- hafnium tantalum niobium sulfide (HfTaNb₂S₈), Se_S (next to 2 Nb and 1 Ta) in a sheet, substituted fraction x = 1/24: PBEsol substitutional energy 0.38 eV
- Br2 Se1 Sr2, S_Br in a sheet, substituted fraction x = 1/14: PBEsol substitutional energy 2.80 eV
- aluminum germanide (Al₆Ge₅) [No. 167], Si_Al, substituted fraction x = 1/24: r2SCAN lattice parameter along the a axis 11.46 Å, lattice parameter c 11.65 Å, mean dopant-site bond length (CN = 5) 2.546 Å, change in average atomic volume -0.120 %
- Al4 As4 Cd1 S1 [No. 160], Ge_Al (site 3 of 4), substituted fraction x = 1/16: LDA (remark: doubtful: it includes the strain energy of another functional's geometry) substitutional energy 1.74 eV
- Mg1 O4 Si1 Zn1 [No. 12], neutral Zn_Mg (site 1 of 2), cell size N_atoms = 28: HSE06 calculated largest E_g near the Fermi energy 4.951 eV, calculated E_gap (HOMO-LUMO) 4.951 eV
- CeSb (cerium monoantimonide) [No. 225], (001) slab, film thickness 9.4 Å: HSE06 total magnetic moment per atom 0.50 μB/atom
- Ti-Ir compound Ti₄Ir₃ [No. 2], neutral V_Ir (site 2 of 3), cell size N_atoms = 28: HISS density of states within about 0.4 eV of the Fermi energy 0.403 states/eV per atom
- Mg-Ag-Sn compound MgAgSn [No. 139], Cu_Ag, substituted fraction x = 1/10: HSE06 density of states within about 0.4 eV of the Fermi energy 0.318 states/eV per atom
- Ag2TcI6 [R-3], Bi substituting for Tc, 1 in 4: r2SCAN+rVV10 lattice parameter along the a axis 7.286 Å, lattice parameter c 19.33 Å, mean dopant-site bond length (CN = 6) 3.072 Å, change in average atomic volume 4.052 %
- Br5 Cl1 Hf1 Rb2 [No. 107], neutral V_Rb, 36-atom host supercell, chemical potentials taken from the elemental phases: r2SCAN (remark: doubtful: the cell's symmetry or starting geometry may have kept it from a lower structure) E_f 5.26 eV
- Ge2 Si1 Ti3 Zr3 [No. 189]: r2SCAN lattice parameter along the a axis 7.054 Å, lattice parameter c 3.750 Å, density ρ 6.069 g/cm3, average nearest-neighbor distance ⟨d_NN⟩ 2.684 Å, average distance between Zr and its 11 nearest neighbours 2.994 Å
- CoAsS (cobalt arsenide sulfide) [No. 198], Se_As, substituted fraction x = 1/8: PBEsol substitutional energy 0.46 eV
- B1 Co5 Si2 [No. 140]: SevenNet-l3i5 (machine-learned potential) lowest zone-center optical phonon frequency (negative if imaginary) -107.0 cm^-1
- ordered Hf₀.₂₅Zr₀.₇₅CoNiIn [No. 215]: r2SCAN+rVV10 (remark: doubtful: it includes the strain energy of another functional's geometry) formation enthalpy -0.40 eV per atom
- Nb-Pt-Al compound Nb₂PtAl₃ [No. 194]: PBEsol formation enthalpy -0.69 eV per atom
- A15 Ta₃Sn: PBEsol density of states within about 0.4 eV of the Fermi energy 1.022 states/eV per atom
- strontium magnesium rhodium germanide (Sr₂MgRh₄Ge₃) [No. 115], neutral V_Ge (5-fold site), 30-atom host supercell, chemical potentials taken from the elemental phases: r2SCAN E_f 3.28 eV
- Co-Pt-Ni compound CoPtNi₆ [No. 123], neutral Pt_Co, cell size N_atoms = 32: r2SCAN density of states within about 0.4 eV of the Fermi energy 1.097 states/eV per atom, spin polarization ratio near the Fermi energy -70.87 %, net μ_spin per cell 25.34 μB, largest single-site spin moment (m_max) 2.041 μB
- Sr-Mg-Rh compound SrMg₂Rh [No. 160], Zn_Mg (site 1 of 2), substituted fraction x = 1/16: HSE06 substitutional energy -0.29 eV
- calcium scandium hafnium nitride (CaScHf₂N₄) [No. 74], neutral V_N (next to 2 Ca, 3 Hf and 1 Sc), cell size N_atoms = 32: HSE12s density of states within about 0.4 eV of the Fermi energy 0.166 states/eV per atom
- Ti-Ru-Rh-Zn compound TiRuRhZn, (110) slab, thickness of about 8 Å, with substitution of the outermost Rh by Pd: HSE06 (remark: doubtful) density of states within about 0.2 eV of the Fermi energy 0.430 states/eV per atom
- titanium manganese selenide (Ti₄MnSe₈) [No. 216], (001) slab, film thickness 5.2 Å: PBEsol total magnetic moment per atom 0.52 μB/atom
- Sr-Ir-Ga compound Sr₂IrGa₂ [No. 12], neutral V_Sr (next to 5 Ga and 3 Ir), cell size N_atoms = 30: r2SCAN average outward displacement of the defect's nearest neighbors 0.005 Å, max. displacement of host atoms 0.509 Å
- La3GdCd12 [P-6m2]: HSE06 (remark: doubtful: it includes the strain energy of another functional's geometry) formation enthalpy -0.33 eV per atom
- YAl2In3Te6 [C2/m]: LAK (remark: doubtful: it includes the strain energy of another functional's geometry) formation enthalpy -0.50 eV per atom
- Mg-Ga compound MgGa₃ [No. 221], neutral V_Ga, Ga-rich environment, 32 atoms per supercell: PBEsol E_f 0.48 eV
- Nb-V-Cr compound Nb₅VCr₂ [No. 5]: HSE06 volume 15.7 Å3/atom
- Ge2 Si3 Sn2 [No. 8], neutral V_Si (site 6 of 6), cell size N_atoms = 42: HSE06 calculated E_gap (HOMO-LUMO) 0.000 eV
- magnesium tin oxide (Mg₃Sn₅O₈) [No. 6], neutral Sn_Mg (site 2 of 3), cell size N_atoms = 32: r2SCAN+D3(BJ) average outward displacement of the defect's nearest neighbors -0.031 Å, max. displacement of host atoms 0.705 Å
- V-Cr-Pt compound VCrPt₂ [No. 123]: LDA (remark: doubtful) density of states within about 0.4 eV of the Fermi energy 0.819 states/eV per atom, spin polarization ratio near the Fermi energy -1.64 %, largest single-site spin moment (m_max) 1.529 μB, formation energy referenced to the P4/mmm phases of VPt and CrPt -40.20 meV per atom
- strontium silver telluride (SrAg₂Te₂) [No. 139], (100) slab, film thickness 6.3 Å: HSE06 (remark: doubtful: it includes the strain energy of another functional's geometry) γ_surf 0.70 J/m^2
- tantalum germanide (Ta₂Ge) [No. 140], (101) slab, film thickness 4.0 Å: r2SCAN+D3(BJ) γ_surf 2.41 J/m^2